Formula, System, Functional, Remark, Result
non-crystalline In–Ga–Zn oxide with [In]:[Ga]:[Zn] = 2:3:1, "Ga atom (bonded to 4 O; 3.62 Å from the defect) at an O vacancy (charge 0; the missing O was bonded to 2 In, 1 Ga and 1 Zn; nearest metals Zn at 1.6 Å, Ga at 1.7 Å, In at 2.4 Å, In at 2.6 Å and In at 3.5 Å)", LAK on r2SCAN geometries, such values missed their lab check; a learned potential made the glass, quadrupole coupling C_Q of ⁷¹Ga -7.5 MHz
gallium monoarsenide (GaAs), "Sn-Se pair (SnGa–SeAs), charge 0, atom: Se with 3 Ga at 2.46 Å and 1 Sn at 3.17 Å, part of the defect", HSE06 ΔSCF on r2SCAN geometries, "such values missed their lab check, which had only other elements; one k-point can split like atoms by about 0.3 eV", core-level Se 3d binding-energy shift (relative to Se on As's site at charge +1) -1.21 eV
bare MgO(100) surface, "O atom (in C5HF6O2; bonded to C, and to Mg of the surface; accepting an H bond from O; one of 2 alike) of reacted hexafluoroacetylacetone (enol) (split into C5HF6O2 (on Mg) and H (on O)), adsorption density 0.71 nm⁻²", r2SCAN ΔSCF on r2SCAN+rVV10 geometries, "its lab check passed, but had no case like this; other products may be lower", initial-state part of the O 1s shift (relative to the substrate's own line) 2.54 eV
NH₃ oxidative addition at the (acac)Cu fragment to form (acac)CuH(NH₂) in the gas phase, acac: acetylacetonate, ωB97M-V//ωB97X-D3(BJ), -, "Eckart tunneling factor at the highest transition state (100 °C, triplet path) 6.4; Eckart tunneling factor at the highest transition state (200 °C, triplet path) 3; Eckart tunneling factor at the highest transition state (300 °C, triplet path) 2.1; Eckart tunneling factor at the highest transition state (400 °C, triplet path) 1.7"